Calculated properties

According to PBE0-D3(BJ) on r²SCAN+rVV10 geometries, the reaction Te-O + HF → Te-F + H-O of one molecule with one Te-O bond in TeO2 with an amorphous structure (at one 2.22 Å bond picked for a low transition state, with the attacked Te bonded to 4 O, and the leaving O to 2 Te at an angle of 132° to the bond) (remark: a learned potential made the glass; the molecule splits at another bond first) has a calculated gap of the cell at Γ (in the product) of 4.64 eV.
According to PBE0-D3(BJ) on r²SCAN+rVV10 geometries, the reaction Si-O + HBr → Si-Br + H-O of one molecule with one Si-O bond in Si40O40N18C10H14 model of amorphous SiOCN with 11 at.% hydrogen (at one 1.64 Å bond picked as typical, with the attacked Si bonded to 2 O and 2 C, and the leaving O to 2 Si at an angle of 120° to the bond) (remark: the glass is a bond-switching model) has a calculated gap of the cell at Γ (before the molecule comes) of 6.04 eV, a calculated gap of the cell at Γ (with the molecule beside it, before it reacts) of 5.99 eV and a calculated gap of the cell at Γ (in the product) of 6.22 eV.
At the r²SCAN+rVV10 level, the reaction B-N + HBr → B-Br + H-N of one molecule with one B-N bond in amorphous sp²-bonded BN (at one 1.44 Å bond picked as typical, with the attacked B bonded to 3 N, and the leaving N to 3 B at angles of 110° and 119° to the bond) (remark: the glass is a bond-switching model; the highest of 3 saddles) shows a calculated gap of the cell at Γ (at the transition state) of 2.46 eV.
According to r²SCAN+rVV10, the reaction S-S + HBr → S-Br + H-S of one molecule with one S-S bond in GeS2 with an amorphous structure (at one 2.05 Å bond picked for a low transition state, with the attacked S bonded to 1 S and 1 Ge, and the leaving S to 1 S and 1 Ge at an angle of 101° to the bond) (remark: a learned potential made the glass; the highest of 2 saddles) has a calculated gap of the cell at Γ (at the transition state) of 1.49 eV.
At the PBE0-D3(BJ) on r²SCAN+rVV10 geometries level, the reaction Ge-Se + HCl → Ge-Cl + H-Se of one molecule with one Ge-Se bond in amorphous GeSe2 (at one 2.38 Å bond picked as typical, with the attacked Ge bonded to 4 Se, and the leaving Se to 2 Ge at an angle of 80° to the bond) (remark: a learned potential made the glass; the highest of 2 saddles) shows a calculated gap of the cell at Γ (at the transition state) of 2.27 eV.
According to PBE0-D3(BJ) on r²SCAN+rVV10 geometries, the reaction Sr-O + HF → Sr-F + H-O of one molecule with one Sr-O bond in SrTiO3 with an amorphous structure (at one 2.66 Å bond picked for a low transition state, with the attacked Sr bonded to 7 O, and the leaving O to 1 Ti and 3 Sr at angles of 81°, 107° and 136° to the bond) (remark: a learned potential made the glass) has a calculated gap of the cell at Γ (before the molecule comes) of 5.25 eV.
At the PBE0-D3(BJ) on r²SCAN+rVV10 geometries level, the reaction In-O + H2S → In-SH + H-O of one molecule with one In-O bond in amorphous In2O3 (at one 2.1 Å bond picked as typical, with the attacked In bonded to 5 O, and the leaving O to 4 In at angles of 99°, 106° and 126° to the bond) (remark: a learned potential made the glass) shows a calculated gap of the cell at Γ (before the molecule comes) of 2.79 eV, a calculated gap of the cell at Γ (with the molecule beside it, before it reacts) of 2.73 eV, a calculated gap of the cell at Γ (at the transition state) of 2.72 eV and a calculated gap of the cell at Γ (in the product) of 2.74 eV.
At the r²SCAN+rVV10 level, the reaction Ge-Se + CH3OH → Ge-OCH3 + H-Se of one molecule with one Ge-Se bond in GeSe with an amorphous structure (at one 2.42 Å bond picked as typical, with the attacked Ge bonded to 3 Se and 1 Ge, and the leaving Se to 2 Ge at an angle of 93° to the bond) (remark: a learned potential made the glass; leaves out any barrier to the bond's final parting; a higher saddle may lie on the way) shows a calculated gap of the cell at Γ (at the transition state) of 0.94 eV.
According to PBE0-D3(BJ) on r²SCAN+rVV10 geometries, the reaction In-O + HF → In-F + H-O of one molecule with one In-O bond in InGaZnO4 with an amorphous structure (at one 2.15 Å bond picked as typical, with the attacked In bonded to 5 O, and the leaving O to 1 Ga, 1 Zn and 2 In at angles of 105°, 106° and 120° to the bond) (remark: a learned potential made the glass; the molecule falls apart with no barrier; the attacked bond doesn't fully break) has a calculated gap of the cell at Γ (in the product) of 3.25 eV.
According to PBE0-D3(BJ) on r²SCAN+rVV10 geometries, the reaction W-O + H2 → W-H + H-O of one molecule with one W-O bond in WO3 with an amorphous structure (at one 1.69 Å bond picked as typical, with the attacked W bonded to 5 O, and the leaving O to 1 W) (remark: a learned potential made the glass; its cells are open ones, with large voids; reducing the cations instead may be far more favourable; the attacked bond doesn't fully break) has a calculated gap of the cell at Γ (at the transition state) of 3.50 eV and a calculated gap of the cell at Γ (in the product) of 3.66 eV.
At the PBE0-D3(BJ) on r²SCAN+rVV10 geometries level, the reaction P=O + H2 → P(H)-OH of one molecule with one P=O bond in borophosphosilicate glass with three B and two P to 14 Si (modelled as Si28B6P4O75) (at one 1.45 Å bond picked as typical, with the attacked P bonded to O at 1.45, O at 1.57, O at 1.57 and O at 1.58 Å, and the double bond's O to 1 P) (remark: the glass is a bond-switching model) shows a calculated gap of the cell at Γ (before the molecule comes) of 7.81 eV, a calculated gap of the cell at Γ (with the molecule beside it, before it reacts) of 7.86 eV, a calculated gap of the cell at Γ (at the transition state) of 6.05 eV and a calculated gap of the cell at Γ (in the product) of 7.71 eV.
According to PBE0-D3(BJ) on r²SCAN+rVV10 geometries, the reaction Si-H + NH3 → Si-NH2 + H2 of one molecule with one Si-H bond in H12Si108 model of a-Si:H with 10% H (at one 1.51 Å bond picked for a low product, with the attacked Si bonded to 1 H and 3 Si, and the leaving H to 1 Si) (remark: a learned potential made the glass; the highest of 2 saddles) has a calculated gap of the cell at Γ (at the transition state) of 1.98 eV.
At the PBE0-D3(BJ) on r²SCAN+rVV10 geometries level, the reaction Ti-O + H2S → Ti-SH + H-O of one molecule with one Ti-O bond in amorphous TiO2 (at one 1.94 Å bond picked as typical, with the attacked Ti bonded to 6 O, and the leaving O to 3 Ti at angles of 113° and 134° to the bond) (remark: a learned potential made the glass; the molecule splits at another bond first) shows a calculated gap of the cell at Γ (in the product) of 3.79 eV.
According to PBE0-D3(BJ) on r²SCAN+rVV10 geometries, the reaction Al-O + H2 → Al-H + H-O of one molecule with one Al-O bond in Al3O3N with an amorphous structure (at one 1.9 Å bond picked for a low transition state, with the attacked Al bonded to 5 O, and the leaving O to 3 Al at angles of 122° and 145° to the bond) (remark: a learned potential made the glass; the molecule falls apart with no barrier) has a calculated gap of the cell at Γ (in the product) of 5.57 eV.